[r2SCAN+D4] intermetallic WMo6(0001) surface (R-3m, rhombohedral): surface energy σ = 3.56 J m-2
[HSE06+D3] Ga(IO3)3 (P63): E_form = -0.56 eV atom⁻¹